| Crystal | Space group | Functional | Remark | Total magnetic moment per atom [μB per atom] |
|---|---|---|---|---|
| V2CaO6 | C2/c | r²SCAN+U | - | 0.00 |
| Ti2BiSrO6 | Fm-3m | r2SCAN meta-GGA | the magnetic order is undecided | 0.03 |
| PtNiO4 | Cmmm | r²SCAN+U | the magnetic order is undecided | 0.00 |
| AgLaO2 | P2/c | HSE06 hybrid DFT | - | 0.00 |